First-principles data

We ran PBE0-D3(BJ) on the gas-phase reaction Cu(hfac)(vtms) → Cu(vtms) + hfac (hfac: hexafluoroacetylacetonato, vtms: vinyltrimethylsilane) and found that its Cu-O distance to the leaving ligand in the reactant is 1.941 Å, its total Wiberg-Mayer bond order to the leaving ligand is 0.42, its Bader charge on the leaving ligand in the reactant is -0.76 e and its electronic dissociation energy to unrelaxed fragments is 544 kJ/mol.